DFT results

compound  symmetry  case  theory  remark  result  lab value
CaZrMn₄Si₄  P4/mmm, no. 123  Hf substitutional on Zr, on 1 of 4 sublattice sites  DFT (r2SCAN)  -  density of states within about 0.4 eV of the Fermi energy 0.463 states/eV per atom; spin polarisation near the Fermi level -30.16 %; total spin moment per cell 36.41 μB; largest single-site spin moment (m_max) 2.481 μB  -
Nb₃Fe  P4/mmm, no. 123  -  DFT (r2SCAN)  -  density of states within about 0.4 eV of the Fermi energy 0.971 states/eV per atom; spin polarisation near the Fermi level -9.81 %  -
beta1-Cu₃Al  Fm3̄m, no. 225  Pb substitutional on Al, on 1 of 8 sublattice sites  DFT (LDA)  -  density of states within about 0.4 eV of the Fermi energy 0.267 states/eV per atom  -
Y6CoSn2  P31m  -  r2SCAN+rVV10+SOC  -  density of states within about 0.4 eV of the Fermi energy 1.133 states/eV per atom  -
Sr₃Cu₉Al₂  C2/m, no. 12  Zn substitutional on Cu (4-fold site), on 1 of 18 sublattice sites  r2SCAN+rVV10  -  density of states within about 0.4 eV of the Fermi energy 0.426 states/eV per atom  -
Na₃HgF₆  R3, no. 146  Au substitutional on Hg, on 1 of 4 sublattice sites  r2SCAN+D3(BJ)+SOC  doubtful: the average over energy may be far from the value at the Fermi level itself, and can even change the other way  density of states within about 0.4 eV of the Fermi energy 0.489 states/eV per atom  -
ZrTiCSe  P6₃mc, no. 186  neutral vacancy on the C sublattice, simulation box of 32 atoms  DFT (r2SCAN)  -  density of states within about 0.4 eV of the Fermi energy 0.420 states/eV per atom  -
LiReO3  R3c  neutral Re-on-Li antisite, 40-atom cell  HISS  -  density of states within about 0.4 eV of the Fermi energy 0.296 states/eV per atom  -
V₂CoAl  I4/mmm, no. 139  -  DFT (r2SCAN)  -  density of states within about 0.4 eV of the Fermi energy 0.732 states/eV per atom; spin polarisation near the Fermi level 1.05 %; largest single-site spin moment (m_max) 0.828 μB  -
Sr2Cu3O5  Cmmm  -  hybrid DFT (HSE06)  -  density of states within about 0.4 eV of the Fermi energy 0.211 states/eV per atom  -
TaWSSe₃  P3̄m1, no. 164  I substitutional on Se (site 2 of 3), on 1 of 18 sublattice sites  optB88-vdW  -  density of states within about 0.4 eV of the Fermi energy 0.332 states/eV per atom  -
TiIrCoAl  F4̄3m, no. 216  Fe substitutional on Ir, on 1 of 8 sublattice sites  DFT (PBEsol)  -  density of states within about 0.4 eV of the Fermi energy 0.480 states/eV per atom; total spin moment per cell 6.985 μB; largest single-site spin moment (m_max) 0.840 μB  -
Ti3WZn2  P4/mmm  Hg substituting for Zn, 1 in 8  r2SCAN+rVV10  -  density of states within about 0.4 eV of the Fermi energy 0.807 states/eV per atom  -
Ca₄AuZn  P4/mmm, no. 123  neutral vacancy on the Au sublattice, simulation box of 24 atoms  DFT (r2SCAN)  -  density of states within about 0.4 eV of the Fermi energy 0.797 states/eV per atom  -
γ-elemental iron  -  -  BEEF-vdW  -  density of states within about 0.4 eV of the Fermi energy 1.172 states/eV per atom; spin polarisation near the Fermi level -66.74 %; largest single-site spin moment (m_max) 2.635 μB  ordered moment 0.7 μB (γ (fcc), for Fe, approximate, metastable γ-Fe at low temperature)
Pt₂Ag  I4₁/amd, no. 141  -  DFT (r2SCAN)  doubtful  density of states within about 0.4 eV of the Fermi energy 0.337 states/eV per atom  -
Ca₂Pt₂In₃Ga  Cm, no. 8  -  HSE03  -  density of states within about 0.4 eV of the Fermi energy 0.353 states/eV per atom  -
Hf₃Rh₂NiGa₂Al  Cm, no. 8  -  DFT (r2SCAN)  -  density of states within about 0.4 eV of the Fermi energy 0.451 states/eV per atom  -
Sc₂ZnGa  P4/mmm, no. 123  Pb substitutional on Ga, on 1 of 8 sublattice sites  DFT (PBEsol)  -  density of states within about 0.4 eV of the Fermi energy 0.637 states/eV per atom  -
Pt3Pd3GeSi2  P3  neutral Pd vacancy, 27-atom cell  DFT (r2SCAN)  -  density of states within about 0.4 eV of the Fermi energy 0.217 states/eV per atom  -
Ba₂TiNbO₆  Fm3̄m, no. 225  -  DFT (PBEsol)  -  density of states within about 0.4 eV of the Fermi energy 0.215 states/eV per atom  -
AgCu₉  Cmmm, no. 65  neutral vacancy on the Cu sublattice (site 3 of 5), simulation box of 50 atoms  DFT (LDA)  -  density of states within about 0.4 eV of the Fermi energy 0.280 states/eV per atom  -
SrCu  Pnma, no. 62  neutral vacancy on the Sr sublattice (site 2 of 2), simulation box of 32 atoms  DFT (LDA)  -  density of states within about 0.4 eV of the Fermi energy 0.543 states/eV per atom  -
Y₂AuZn₃Ga₄  C222, no. 21  Ge substitutional on Ga (site 1 of 3), on 1 of 12 sublattice sites  DFT (PBEsol)  -  density of states within about 0.4 eV of the Fermi energy 0.318 states/eV per atom  -
Hf₃NbCN₂  Imm2, no. 44  neutral vacancy on the Hf sublattice (site 2 of 3), simulation box of 35 atoms  r2SCAN+SOC  -  density of states within about 0.4 eV of the Fermi energy 0.407 states/eV per atom  -
AuAl  Pnma, no. 62  Fe substitutional on Au, 25% Fe-doped  hybrid DFT (HSE06)  -  density of states within about 0.4 eV of the Fermi energy 0.230 states/eV per atom; spin polarisation near the Fermi level -12.70 %; total spin moment per cell 2.526 μB; largest single-site spin moment (m_max) 2.833 μB  -
Nb₂Se₃  -  two-dimensional crystal  DFT (r2SCAN)  -  density of states within about 0.4 eV of the Fermi energy 0.384 states/eV per atom  -
Y6Sb2As3Te  P-1  Mo substituting for Sb, 1 in 6  DFT (r2SCAN)  -  density of states within about 0.4 eV of the Fermi energy 0.254 states/eV per atom; spin polarisation near the Fermi level -9.47 %; largest single-site spin moment (m_max) 1.936 μB  -
Y4Se3O2  C2/m  Te substituting for Se (6-fold site), 1 in 9  HSE12  -  density of states within about 0.4 eV of the Fermi energy 0.252 states/eV per atom  -
Ag₉Ga₂Sn  P4/mmm, no. 123  Pd substitutional on Ag (site 2 of 4), on 1 of 18 sublattice sites  DFT (r2SCAN)  doubtful  density of states within about 0.4 eV of the Fermi energy 0.331 states/eV per atom  -
TaNb₆In  Pm3̄, no. 200  neutral vacancy on the Ta sublattice, simulation box of 32 atoms  DFT (PBEsol)  -  density of states within about 0.4 eV of the Fermi energy 1.074 states/eV per atom  -
W₂Si  I4/mcm, no. 140  neutral vacancy on the Si sublattice, simulation box of 24 atoms  revTPSS  -  density of states within about 0.4 eV of the Fermi energy 0.631 states/eV per atom  -